DFT results

Crystal & Symmetry & System & Method & Remark & Defect formation energy [eV] \\
\hline
Hf3ZrS7Te & Pm, No. 6 & neutral zirconium on the hafnium site (next to 4 S), 24-atom supercell, elemental reference states & DFT-LDA & doubtful: it includes the strain energy of another functional's geometry & -0.10 \\